When ordered Si$_{0.5}$Ge$_{0.5}$ [P$\bar{6}$m2] (-1.5% biaxial strain in the (10-10) plane) is calculated with PBE, the lattice parameter c is 6.423 Å, the calculated density is 3.878 g/cm3, the ⟨d$_{NN}$⟩ is 2.380 Å, the minimum first-shell coordination distance d$_{min}$ of Ge is 2.405 Å, the longest Ge bond length in the first coordination shell is 2.471 Å and the strain perpendicular to the (10$\bar{1}$0) plane is 0.663 %.
We ran LDA on Ti$_2$AgIn [P4mm] (+1% uniaxial strain along [100]) and found that its lattice parameter c is 6.401 Å, its calculated density is 7.789 g/cm3, its ⟨d$_{NN}$⟩ is 2.770 Å, its minimum first-shell coordination distance d$_{min}$ of Ti is 2.715 Å, its longest Ti bond length in the first coordination shell is 3.367 Å and its mean strain normal to the load axis is -0.666 %.
When rutile zinc(II) fluoride [P4$_2$/mnm] (+1.6% uniaxial strain along [100]) is calculated with PBEsol, the lattice parameter c is 3.130 Å, the calculated density is 4.897 g/cm3, the ⟨d$_{NN}$⟩ is 2.034 Å, the minimum first-shell coordination distance d$_{min}$ of F is 2.034 Å, the longest F bond length in the first coordination shell is 2.043 Å and the mean strain normal to the load axis is -0.678 %. In experiments on unstrained ZnF2 (rutile, P42/mnm), a = 4.711, c = 3.132 Å. In experiments on unstrained ZnF2 (tetragonal, P42/mnm), the density is 4.95 g/cm³.
When Co$_2$NiSi$_6$ [I4/mmm] (+1% biaxial strain in the (100) plane) is calculated with PBE, the lattice parameter c is 16.29 Å, the calculated density is 4.867 g/cm3, the ⟨d$_{NN}$⟩ is 2.318 Å, the minimum first-shell coordination distance d$_{min}$ of Ni is 2.350 Å, the longest Ni bond length in the first coordination shell is 2.362 Å and the strain perpendicular to the (100) plane is -0.786 %.